Simulation summary

formula & symmetry & functional & remark & result \\
\hline
intermetallic La$_2$Cu$_5$Ga$_3$ & Ibam, #72 & r²SCAN & - & unscreened Drude plasma energy 3.43 eV; lowest unscreened intraband plasma energy over electric-field directions 3.26 eV; lowest bulk plasmon energy 12.92 eV; −Re(ε)/Im(ε) at a wavelength of 633 nm 0.65; opaque-surface solar absorptance α$_{sol}$ 34 %; fraction of daylight transmitted by a 10-nm-thick film 36 % \\
BaAg$_2$GeTe$_3$Se & P1, #1 & r2SCAN+rVV10 & - & E_above_hull 30 meV/atom; cohesive energy 3.50 eV/atom; mass density 6.01 g/cm3; formation energy with SOC -0.640 eV/atom \\
Sc$_4$AsTe$_2$S & P2/m, #10 & r²SCAN & - & reflectivity at 450 nm 27 %; reflectivity at 550 nm 31 %; reflectivity at 633 nm 37 %; reflectivity at 650 nm 38 % \\
calcium copper silicide CaCu$_2$Si & Cmcm, #63 & r²SCAN & - & λ at the reflectance dip 570 nm; reflectance at the dip 37 % \\
intermetallic SrRuIrGa$_2$ & I$\bar{4}$m2, #119 & r²SCAN & - & hyperbolic window width 0.00 eV; interband ε$_2$ averaged over 800–2500 nm 36 \\
strontium cobalt manganese oxide Sr$_3$CoMn$_2$O$_9$ & C2/m, #12 & r2SCAN+U & - & Co atomic magnetic moment μ(Co) 2.92 μ_B; Mn atomic magnetic moment μ(Mn) 2.62 μ_B \\
Ca3MgIn12 & P4/mmm & r²SCAN & metallic, and in good metals electrons carry most of the heat & B/G 2.08; longitudinal sound velocity v$_L$ 3.34 km/s; shear wave velocity 1.81 km/s; average sound velocity 2.02 km/s; Debye temperature θ$_D$ 204 K; minimum lattice thermal conductivity 0.45 W/m·K \\
LiFe$_2$I$_2$Br$_6$ & P$\bar{1}$, #2 & r2SCAN+U+rVV10 & - & conduction-band effective mass 1.70 m₀ \\
intermetallic CrNi$_{12}$Cu$_3$ & P4/mmm, #123 & r²SCAN & - & V/N 10.8 Å³/atom \\
CuMg14CoO16 & Pmmm & r2SCAN+U & - & magnetic moment 0.00 μ_B/atom \\
PbMnI4 & C2/m & r2SCAN+U+rVV10 & - & maximum spin moment within an atomic sphere 4.65 μ_B \\
barium gallium arsenide Ba$_3$GaAs$_3$ & Cmce, #64 & HSE & - & computed lowest direct bandgap 1.10 eV; computed electronic band gap E$_g$ with SOC included 1.05 eV \\